With MACE-MPA-0 (machine-learned potential), we obtain for CaAuRuSi$_{2}$ in I$\bar{4}$m2 a bulk modulus B$_{0}$ of 113 GPa.
Calculations on Ti$_{2}$HfBi in P4/mmm with HSE12s yield a bulk modulus B$_{0}$ of 121 GPa.
Calculations on K$_{3}$Au$_{3}$P$_{2}$ in R$\bar{3}$m with LC-ωPBE+SOC yield a calculated energy gap of 5.3 eV.
Calculations on BaZnPH in P3m1 with MACE-MPA-0+D3(BJ) (machine-learned potential) (remark: without LO-TO splitting) yield a highest optical phonon frequency at Γ of 1112 cm⁻¹.
Calculations on MnHfF6 in R-3 with DFT (PBEsol) yield a bulk modulus B$_{0}$ of 19 GPa.
Calculations on Hf$_{3}$CN$_{2}$ in Immm (lattice fixed to that of Ti$_{3}$CN$_{2}$) with DFT (PBEsol) yield a calculated energy gap of 0.0 eV.
Calculations on CdPt$_{2}$In in Pmm2 with PET-OMat-S (machine-learned potential) yield a V/N of 18 A^3/atom.
Calculations on Sn5PbS2Se2Te2 in Amm2 with DFT (r2SCAN) (remark: doubtful: the gap is so narrow that the bands may be inverted) yield a m$_{e}$* of 0.18 m_0.
With DFT (PBEsol), we obtain for ZnIn4As4S in R3m an E$_{form}$ of -0.3 eV per atom.
With GFN1-xTB (tight binding), we obtain for 2H-tungsten diselenide in P6$_{3}$/mmc (+4.5% [11$\bar{2}$0]/[0001] shear strain) (remark: doubtful: it relaxed to a cell whose proportions differ from the given one's by over 8%) a strain energy of 1.882 meV atom⁻¹ and a shear stress σ$_{s}$ of 0.661 GPa.
With HSE03, we obtain for HgAu$_{2}$ZnGa in P3m1 a V/N of 20 A^3/atom.
Calculations on In$_{2}$Ga$_{3}$NAs$_{4}$ in R3m ((0001) plane strained biaxially by +1%) with DFT (r2SCAN) yield a strain energy of 2.172 meV atom⁻¹ and a mean in-plane stress (negative in compression) of 1.544 GPa.
With DFT (r2SCAN), we obtain for gamma-titanium aluminide in P4/mmm a room-temperature resistivity of 17 uOhm cm. Measurements on TiAl (phase not stated) find a resistivity of 48.5 μΩ cm (fused sample).
With DFT (PBEsol), we obtain for Ti$_{4}$O in Pm$\bar{3}$m (lattice fixed to that of Zr$_{4}$O) (remark: without LO-TO splitting) a highest optical phonon frequency at Γ of 294 cm⁻¹.
Calculations on Rb$_{6}$Cl$_{2}$I$_{3}$Br in C2 with MACE-MPA-0 (machine-learned potential) yield an E$_{form}$ of -1.8 eV per atom.
Calculations on Sn$_{3}$GeS$_{8}$ in P1 with hybrid DFT (HSE06) yield a calculated energy gap of 3.0 eV.
With HSE12, we obtain for Pb4Si3C in P3m1 (remark: without LO-TO splitting) a highest optical phonon frequency at Γ of 505 cm⁻¹.
Calculations on Fr$_{2}$MnCl$_{6}$ in Fm$\bar{3}$m with MGGAC (remark: doubtful) yield a m$_{h}$* (harmonic average over directions) of 3.054 m_0.
Calculations on AgInAt$_{4}$ in I$\bar{4}$ ((001) plane strained biaxially by +0.8%) with DFT (r2SCAN) yield a lattice parameter along the a axis of 6.727 Å, a lattice constant c of 12.34 Å, a mass per unit volume of 6.322 g/cc, a mean nearest-neighbour (NN) spacing of 2.863 Å, a shortest In–neighbor distance in the first coordination shell of 2.850 Å and a largest In–ligand distance in the first coordination shell of 2.850 Å.
With hybrid DFT (HSE06), we obtain for Ca$_{2}$BiBr in R$\bar{3}$m (-1% [0001] uniaxial strain) a lattice parameter along the a axis of 4.650 Å, a lattice constant c of 21.31 Å, a mass per unit volume of 4.607 g/cc, a mean nearest-neighbour (NN) spacing of 3.171 Å, a shortest Bi–neighbor distance in the first coordination shell of 3.120 Å and a largest Bi–ligand distance in the first coordination shell of 3.120 Å.
With hybrid DFT (HSE06), we obtain for MgCd$_{2}$Te$_{3}$ in P$\bar{3}$m1 a calculated energy gap of 0.0 eV.
Calculations on MgCu$_{2}$SiSe$_{4}$ in Pmn2$_{1}$ with DFT (r2SCAN) yield a largest Mg–ligand distance in the first coordination shell of 2.606 Å.
Calculations on Ti3TaAl2C2 in P3m1 with vdW-DF-cx yield a V/N of 14 A^3/atom.
With DFT (r2SCAN), we obtain for Sn2PbSiO8 in C2/m (remark: without LO-TO splitting) a highest optical phonon frequency at Γ of 782 cm⁻¹.
With DFT-LDA, we obtain for Sc$_{2}$H$_{2}$O$_{2}$SeS in Pm (remark: doubtful: it includes the strain energy of another functional's geometry) an E$_{form}$ of -2.1 eV per atom.
With hybrid DFT (HSE06), we obtain for La$_{2}$AlSn in Amm2 a V/N of 31 A^3/atom.
With r2SCANh, we obtain for Cd$_{2}$PbS$_{3}$ in P6$_{3}$mc a calculated smallest valence-to-conduction band gap at the same k-point of 2.475 eV.
With PBEsol+D3(BJ), we obtain for Ga$_{2}$Al$_{2}$BAs$_{5}$ in R3m ((10$\bar{1}$0)-plane biaxial strain: +1.5%, cell clamped out of plane) (remark: doubtful: the gap is so narrow that the bands may be crossed or inverted) a calculated smallest valence-to-conduction band gap at the same k-point of 0.105 eV.
With optB88-vdW, we obtain for KGeO$_{6}$I in P312 (uniaxially strained by +2.4% along [1$\bar{1}$00], zero transverse strain) a strain energy of 4.498 meV atom⁻¹ and a uniaxial stress σ (positive in tension) of 3.792 GPa.
With GFN1-xTB (tight binding), we obtain for SnSi3 in Pmmn (-4.5% uniaxial strain along [010]) a V/N of 24 A^3/atom.
Calculations on MgHgSn$_{2}$P$_{4}$ in I$\bar{4}$ (-0.8% [001] uniaxial strain) with DFT (PBEsol) yield a V/N of 25 A^3/atom.
Calculations on TaAu$_{6}$Al in P4/mmm (lattice fixed to that of TaPt$_{6}$Al) with DFT (r2SCAN) yield a mean nearest-neighbour (NN) spacing of 2.764 Å and a ⟨d$_{NN}$⟩ (Au site, 12-fold coordination) of 2.782 Å.